{"compound": "HfSiO₄ (hafnium silicate)", "space_group": "No. 141", "system": "(Ti_Hf–V_Hf) defect complex, charge -1, spin 1/2, about C1 symmetry, nucleus: Hf with 8 O at 1.97 to 2.36 Å, 2.36 Å from the atom with the most spin", "method": "r2SCAN on HSE06 geometries", "remark": "this charge is never the stable one; the isotropic part lacks core polarization", "¹⁷⁷Hf Fermi contact hyperfine interaction [MHz]": -12.8, "axial part (A∥ − A_iso)/2 of the ¹⁷⁷Hf hyperfine tensor [MHz]": -0.47}
{"compound": "cubic yttrium oxide", "system": "(N_O–V_O) defect complex, charge +2, spin 1/2, about C1 symmetry, nucleus: O with 4 Y at 2.22 to 2.42 Å, 4.16 Å from the atom with the most spin", "method": "PBEsol on HSE06 geometries", "isotropic ¹⁷O HFCC [MHz]": -3.19, "anisotropic ¹⁷O hyperfine coupling constant b (A∥ = a + 2b) [MHz]": -4.20, "¹⁷O quadrupole coupling constant [MHz]": -1.09, "net spin within the atom's Voronoi cell [electrons]": 0.027}
{"compound": "WN (tungsten mononitride)", "space_group": "No. 221", "system": "Sbᵢ center", "method": "optB86b-vdW on r2SCAN geometries", "remark": "not checked against measurements; it pushes an atom of W off its site", "heat of solution of Sb from bulk antimony [eV]": 5.35}
{"compound": "amorphous Ga-Zn oxide (Ga:Zn = 1:1)", "system": "Ga atom (bonded to 4 O; 3.52 Å from the defect) at an O vacancy (charge 0; the missing O was bonded to 2 Ga and 1 Zn; nearest metals Ga at 1.4 Å, Zn at 1.8 Å, Ga at 2.0 Å, Zn at 3.1 Å and Zn at 3.2 Å)", "method": "LAK on r2SCAN geometries", "remark": "such values missed their lab check; a learned potential made the glass; the sign means little, as η is near 1", "quadrupole interaction constant C_Q of the ⁷¹Ga nucleus [MHz]": 16.4}
{"compound": "rutile germanium dioxide", "space_group": "No. 136", "system": "As_Ge center, charge 0, spin 1/2, about D2h symmetry, nucleus: O with 2 Ge at 1.87 Å and 1 As at 1.95 Å, 1.95 Å from the atom with the most spin, mean of 2 alike", "method": "r2SCAN on HSE06 geometries", "remark": "this charge is never the stable one; in a test radical the isotropic part was over 25% off the all-electron value", "isotropic ¹⁷O HFCC [MHz]": -112, "anisotropic ¹⁷O hyperfine coupling constant b (A∥ = a + 2b) [MHz]": -10.1}
{"compound": "bare (111)-oriented gold surface", "system": "Mo atom (in ClMoO2; bonded to 2 O and Cl, and to 3 Au of the surface) of the adsorbed product of the step MoO2Cl2 → MoO2Cl* + Cl*, coverage 0.86 per nm²", "method": "r2SCAN ΔSCF on r2SCAN+rVV10 geometries", "remark": "not checked against measurements; the real surface's full reconstruction is left out; the product may have lower forms; less sure for a transition metal in a compound", "Mo 3d5/2 CLS (reference: Mo bonded to 2 O and 2 Cl in MoO₂Cl₂ gas, adsorbate-free surface WF added) [eV]": -4.48, "ΔE_B(Mo 3d5/2), initial-state part (vs. Mo bound to 2 O and 2 Cl in gas-phase MoO₂Cl₂, adsorbate-free surface WF added) [eV]": -0.85, "final-state (screening) part of the Mo 3d5/2 shift (relative to Mo bonded to 2 O and 2 Cl in gaseous MoO2Cl2, after adding the adsorbate-free surface's work function) [eV]": -3.63}
{"compound": "alpha-Al2O3", "space_group": "R-3c", "system": "Li on Al's site, net spin 1 μB at charge +1 and 0 μB at charge 0", "method": "HSE", "remark": "such energies were too low in their lab check", "E_em^vert (e⁻ capture, initial q = +1) [eV]": 5.72, "vertical photoionization energy for hole emission from charge state +1 [eV]": 2.39}
{"compound": "reaction RhH(CO)₄* + H* → Rh(CO)₄* + H₂* on Rh(111) precovered with 9.9 H per nm²", "system": "1.01 nm² cell", "method": "harmonic transition-state theory on RPBE//rev-vdW-DF2", "remark": "an adsorbed state may be short-lived; it may split as it lands; the path may rise further; only an estimate, as no saddle converged; may be too fast, as any rise to the separated fragments isn't counted", "log10 of the forward rate constant in s⁻¹ at 200 °C, per site at unit coverages": 7.8, "log10 of the forward rate constant in s⁻¹ at 300 °C, per site at unit coverages": 8.9, "log10 of the forward rate constant in s⁻¹ at 400 °C, per site at unit coverages": 9.7}